First-principles data

Q: What does HSE06 ΔSCF give for a Si atom (bonded to 4 O at 1.59 to 1.71 Å; 2.3 Å from the defect's centre; 1.5 Å into the amorphous SiO2 from the interface) at interstitial H (charge +1; 3.3 Å into the amorphous SiO2 from the interface) in a stack of monoclinic HfO₂(001)/amorphous SiO₂ stack (remark: atoms' shifts narrowly missed their lab check; one small model of the interface; the frozen core made Si's shifts 12% too large in test molecules)?
A: The Si 2p core-level shift relative to the same atom in the defect-free structure is 1.44 eV.

Q: What does harmonic transition-state theory on rev-vdW-DF2 give for the surface reaction NH₂(ads) + O(ads) → NH(ads) + OH(ads) on Si-terminated HfSi(210) (lattice parameters b < c < a) (remark: this method missed its lab check on barriers)?
A: The base-10 logarithm of the per-site forward rate constant in s⁻¹ at 200 °C and unit coverages is 0.4, the base-10 logarithm of the per-site forward rate constant in s⁻¹ at 300 °C and unit coverages is 2.5, the base-10 logarithm of the per-site forward rate constant in s⁻¹ at 400 °C and unit coverages is 4.1 and the base-10 logarithm of the per-site reverse rate constant in s⁻¹ at 300 °C and unit coverages is 3.0.

Task: estimate the transition-state theory with Eckart tunneling on ωB97M-V//ωB97X-D3(BJ) result for the homogeneous gas-phase protolytic reaction between Ga(CH₃)₃ and CH₃CH₂OH producing Ga(CH₃CH₂O)(CH₃)₂ and CH₄ (remark: this method missed its lab check on rates).
Answer: base-10 logarithm of the high-pressure-limit probability of reaction per collision at 100 °C -9.6, base-10 logarithm of the high-pressure-limit probability of reaction per collision at 200 °C -8.8, base-10 logarithm of the high-pressure-limit probability of reaction per collision at 300 °C -8.2 and base-10 logarithm of the high-pressure-limit probability of reaction per collision at 400 °C -7.7

Task: estimate the r²SCAN ΔSCF on r²SCAN+rVV10 geometries result for an N atom (in C2H6N; bonded to 2 C, and to Ti of the surface) of reacted Hf(NMe2)4 (split into C6H18HfN3 (on O and Ti) and C2H6N (on Ti)) on pristine rutile TiO₂(110) (θ = 0.87 nm⁻²) (remark: not checked against measurements; other products may be lower).
Answer: N 1s core-level shift with respect to N bound to 2 C and Hf in gas-phase Hf(NMe2)4 0.73 eV, initial-state component of the N 1s XPS chemical shift with respect to N bonded to 2 C and Hf in gaseous tetrakis(dimethylamido)hafnium 2.41 eV and final-state (FS) term of the N 1s CLS vs. N coordinated by 2 C and Hf in a free TDMAH molecule -1.68 eV

Q: What does rev-vdW-DF2 give for the band of the Si-O stretch of OH bonded to Hf and Si (one mode per cell) at the reacting site after the step O-HfCl3* + tBuOH → O-HfCl2(OtBu)* + HCl (earlier: HfCl4 binds at O-H and loses Cl as HCl) on α-cristobalite SiO2(101) with 4.9 single silanols per nm² (1.6 nm² cell) (remark: the product may have lower forms)?
A: The mean internuclear distance r of the bonds taking part in the stretch is 1.683 Å.

Task: estimate the HSE06 ΔSCF on r²SCAN geometries result for an In atom (with a share of the trapped electrons; neighbours O at 2.15, 2.16, 2.19 and 2.27 Å; nearest metal Ga at 2.65 Å; 1.77 Å from the defect) at an O vacancy holding one H (charge -1; as H on metal; the missing O was bonded to 1 In and 2 Ga; nearest metals Ga at 1.7 Å, In at 1.8 Å, Ga at 2.2 Å, Ga at 3.2 Å and Ga at 3.3 Å) in amorphous In-Ga-O with In:Ga = 1:5 (remark: not checked against measurements; a learned potential made the glass; metals trap two of the electrons, and in HSE06 such forms are almost never as stable as charge +1; without the cell's charged background, about 0.2 eV higher per unit of positive charge).
Answer: In 3d XPS binding energy shift vs. the mean over In atoms in the defect-free film -0.38 eV

Task: estimate the ωB97M-V//r²SCAN+rVV10 result for the ligand transfer O* + SO2Cl2 → O-SO2Cl* + Cl*, which hands Cl to a top Y atom (originally bonded to 5 O) on bare bixbyite Y2O3(111) (1.94 nm² cell) (remark: not checked against measurements).
Answer: binding energy of the reactant on the surface before reaction (negative if bound) -1.04 eV and energy of reaction, separated reactants to product -2.47 eV

Q: What does r²SCAN on r²SCAN+rVV10 geometries give for the reaction Si-O + H2 → Si-H + H-O of one molecule with one Si-O bond in Hf₂Si₂O₅N₂ glass (a single typical 1.63 Å bond between the attacked Si (bound to 1 O, 3 N) and the leaving O (bound to 2 Si, bond angle 132°)) (remark: not checked against measurements; a learned potential made the glass; the search is unsure in glasses with a metal)?
A: The pre-reaction complex (PRC) formation energy from the free gas molecule and the empty glass host is -0.11 eV.